C substituting for O, with extra H, close to the interface of amorphous Al2O3 with bixbyite-type In2O3(001), at a depth of 2.5 Å from interface 1 in bixbyite In2O3
functional: HISS
remark: one site in one model; the passivant doesn't stay bonded at the defect; includes a wider rearrangement of the stack; its depth differs with its charge; the same calculation in HSE06 missed its lab check
transition level above valence band of bixbyite In2O3 (+3/-1): 3.43 eV